First-principles data

[PET-OMat-S (machine-learned potential)] Ge5Sb8Si in Pm, no. 6: formation energy per atom = 0.3 eV per atom